crystal	space group	system	method	remark	result
BaSr2Te2S	C2/c	-	MACE-MPA-0 (machine-learned potential)	-	polycrystalline transverse sound velocity 2.224 km s⁻¹; Debye characteristic temperature from elastic data 220.8 K
AuSiY	P-6m2	(11-20) face, 10.7 Å film	r²SCAN+SOC	-	work function φ 4.2 eV
CoRhSnTi	F-43m	(110) face, 8.7 Å film	DFT (PBEsol)	not the ground state	calculated E_gap 0.0 eV
Al₆CoFe₅	Cmmm	-	r2SCAN meta-GGA	-	E_f -0.2 eV per atom